Formula	System	Theory	Remark	Mean phonon-defect scattering rate (2 THz) [ns⁻¹]	Mean phonon-defect scattering rate (3 THz) [ns⁻¹]	Mean phonon-defect scattering rate (4 THz) [ns⁻¹]	Mean phonon-defect scattering rate (6 THz) [ns⁻¹]	Mean phonon-defect scattering rate (8 THz) [ns⁻¹]	Mean phonon-defect scattering rate (12 THz) [ns⁻¹]
4H-SiC	Zn interstitial (Zn_i), 4H polytype, +2 charge state, defect concentration 1×10²⁰ cm⁻³, free-carrier scattering neglected	HSE06 (partly with r²SCAN force constants) + T-matrix and Boltzmann transport	the same calculation in r2SCAN missed its lab check on dopants that give free carriers; the defect's scattering is probably a little low	0.58	4.4	30	310	100	140